{"formula": "W3SeO12", "sg": "C2", "xc": "HSE", "remark": "doubtful: it includes the strain energy of another functional's geometry", "energy of mixing from SeO3 and WO3 in the P6322 structure [meV/atom]": -1.190}